Computed values

* ScInSi₂O₇ (C2, monoclinic), -2% biaxial strain in the (010) plane: r2SCAN+rVV10 hole mass (harmonic mean over directions) 2.277 m_e
* SbNbC₂, 2D form: PBE+SOC hole mass (harmonic mean over directions) 0.676 m_e
* LuPb₂NbO₆ (P4/mmm, tetragonal): r²SCAN (remark: doubtful) hole mass (harmonic mean over directions) 0.866 m_e
* Ga₂AlN₃ (Cm, monoclinic), -1.5% uniaxial strain along [100]: GGA-PBEsol hole mass (harmonic mean over directions) 0.562 m_e, energy relative to the unstrained cell 2.297 meV/atom, uniaxial stress, positive in tension -4.319 GPa